First-principles data

Compound; System; Method; Remark; C_Q(¹¹⁵In) [MHz]
a-InGaZnO₄ (cooling rate 3 K/ps); "In atom (bonded to 5 O; to 6 O without the defect; 3.52 Å from the defect) at an O vacancy holding one H (charge -1; as H on metal; the missing O was bonded to 2 In and 1 Ga; nearest metals Ga at 1.7 Å, In at 1.8 Å, In at 2.2 Å, Ga at 3.3 Å and Zn at 3.5 Å)"; LAK on r2SCAN geometries; "such values missed their lab check, which had only other elements; a learned potential made the glass; it may ionize in a larger cell; metals trap two of the electrons, and in HSE06 such forms are almost never as stable as charge +1"; 199